Simulation summary

crystal, space group, case, functional, remark, result
2H-WSe2, P63/mmc, "vacancy of Se, net spin 0 μB at charge 0 and 1 μB at charge -1", HISS, such values missed their lab check, photoluminescence linewidth at 0 K for recombination of a conduction-band electron with the defect in charge state 0 0.10 eV; emission FWHM at 0 K for hole capture in charge state -1 0.09 eV
"Mo_n cluster (n = 5) on silylated α-cristobalite SiO2(101) (OSiMe3 coverage 2.4 nm⁻², OH coverage 2.4 nm⁻²)", -, -, r2SCAN+rVV10, "this method missed its lab check; reactions weren't searched for, so a lower one may exist", ΔE (surface-bond-breaking vs lowest-energy intact configuration) -1.70 eV
reaction TaI* → Ta* + I* on Si-terminated TaSi2(10-12) precovered with 15.7 Si per nm², -, slab area 1.53 × 10⁻¹⁴ cm² per cell, harmonic transition-state theory on RPBE//rev-vdW-DF2, "the surface itself rearranges; the layer rearranges into a lower form than its reference; counts from the reactant's rearranged layer; the top may be too high, as its layer is in a higher form than the reactant's; the layer is metastable", "200 °C forward rate constant, log10(k/s⁻¹) 3.2; 300 °C forward rate constant, log10(k/s⁻¹) 4.8; 400 °C forward rate constant, log10(k/s⁻¹) 5.8"
V_O + F near the interface of m-HfO2(001) on amorphous SiO2, -, "d_int = 2.0 Å (in a-SiO2, from interface #1)", HSE, one site in one model; not checked against measurements, binding energy (positive if bound) relative to interstitial F 4.7 Å into the amorphous SiO2 (Fermi level at the VBM of monoclinic HfO2) 3.33 eV; binding energy (positive if bound) relative to interstitial F 4.7 Å into the amorphous SiO2 (Fermi level at mid-gap of monoclinic HfO2) 3.33 eV
an intermediate of the gas-phase protolysis IrF5I + HI → IrF4I2 + HF, -, "quartet, whose only reacting bonds are the old Ir-F and the new H-F", r2SCAN-D4//ωB97X-D3(BJ), not checked against measurements; strong spin-orbit coupling is left out, H − H(separated reactants) at 298 K -42.9 kJ mol⁻¹
"Ru-site W at the commensurate RuAl(110)/TiN(111) heterointerface, Ti-terminated on the TiN side", -, "one solute atom per 1.64 nm², with TiN strained 1.7% and -1.2% to fit a 13:21 surface-cell match at 11.3° rotation", RPBE, "not checked against measurements; an idealized interface, with no sites tried inside the TiN", "ΔE_seg for the lowest-energy segregation site, bulk RuAl substitutional reference (negative = attractive) -0.01 eV"
cubic indium sesquioxide, -, "Na substituting for In (NaIn), 6-fold O-coordinated In site, mean distance 2.19 Å, total magnetic moment 1 μB for q = +1 and 0 μB for q = 0", HISS, "the same atoms are lower as another defect; the carrier changes its orbital on the way; the host also self-traps holes; such barriers missed their lab check, and real ones can be far lower", Marcus activation energy for hole capture by the defect in charge state 0 0.01 eV
"shorted Hf0.5Zr0.5O2-based FeCAP (Pca21 phase, (111) orientation) with Pt(111) electrodes", -, "6 cation planes thick, ordered alloy, fcc Pt strained to fit the film, abrupt single-domain model, polarization counted from cubic fluorite, with 1/2 O added and 1/2 H added for each outermost cation at its top interface", LDA on r2SCAN+rVV10 geometries, not checked against measurements; an electrode reconstructed, change in mean electron barrier of both interfaces on polarization reversal (P_up − P_down) 0.00 eV; E_up − E_down per unit area -0.21 J/m^2